Computed values

At the r2SCAN level, AgCu3F7 (P-1) shows an energy above hull of 77 meV/atom, a cohesive energy of 3.52 eV/atom and a density of 5.14 g/cm³.
At the r2SCAN level, monoclinic La2Mg3Ni2Zn (Cm, #8) shows a states at the Fermi level per eV per atom of its element (La 5d) of 0.96, a states at the Fermi level per eV per atom of its element (La 4f) of 0.10, a states at the Fermi level per eV per atom of its element (Ni 3d) of 0.36 and a states at the Fermi level per eV per atom of its element (Zn 3d) of 0.008.
According to r2SCAN+rVV10, triclinic KAgBr6 (P-1, #2) has an energy above hull of 82 meV/atom, a cohesive energy of 2.18 eV/atom and a density of 3.91 g/cm³.
According to r2SCAN, hexagonal Ag3Zn3In (P63/m, #176) has an electrons per atom (filled shells, In 5p) of 3.0 and a band centre from the Fermi level (filled shells, In 5p) of -3.39 eV.